Calculated properties

Boltzmann transport at a constant relaxation time (r2SCAN's bands fitted to HSE06's, with spin-orbit coupling) run on CdSnTe2 (space group I-42d), temperature: 300, bands: hse06, doping: 20 finished: Seebeck coefficient with 10²⁰ electrons per cm³ at 300 K from the bands alone = -91 μV/K, conductivity mass with 10²⁰ electrons per cm³ at 300 K = 0.38 mₑ, complexity factor with 10²⁰ electrons per cm³ at 300 K = 2.5, peak power factor with electrons at 300 K for 10 fs = 6.4 μW/(cm K²), peak power factor with electrons at 300 K for 10 fs along the best axis = 8.5 μW/(cm K²), ratio of the best axis's peak power factor with electrons at 300 K to the worst axis's at that doping = 3.9
Boltzmann transport at a constant relaxation time (r2SCAN's bands fitted to HSE06's, with spin-orbit coupling) run on AgBiTe2 (silver bismuth telluride) (space group R3m), temperature: 300, bands: hse06, doping: 20 finished: Seebeck coefficient with 10²⁰ electrons per cm³ at 300 K from the bands alone = -37 μV/K, conductivity mass with 10²⁰ electrons per cm³ at 300 K = 0.25 mₑ, complexity factor with 10²⁰ electrons per cm³ at 300 K = 1.1, peak power factor with electrons at 300 K for 10 fs = 2.3 μW/(cm K²), peak power factor with electrons at 300 K for 10 fs along the best axis = 3.6 μW/(cm K²), ratio of the best axis's peak power factor with electrons at 300 K to the worst axis's at that doping = 2.4
Boltzmann transport at a constant relaxation time (r2SCAN's bands fitted to HSE06's, with spin-orbit coupling) run on HfS (hafnium monosulfide) (space group I4_1md) finished: Seebeck coefficient with 10²⁰ electrons per cm³ at 300 K from the bands alone = -145 μV/K, conductivity mass with 10²⁰ holes per cm³ at 300 K = 0.20 mₑ, Seebeck coefficient with 10²⁰ holes per cm³ at 300 K from the bands alone = 48 μV/K, ratio of the best axis's peak power factor with electrons at 300 K to the worst axis's at that doping = 1.3, ratio of the best axis's peak power factor with holes at 300 K to the worst axis's at that doping = 3.4, complexity factor with 10²⁰ electrons per cm³ at 300 K = 7.1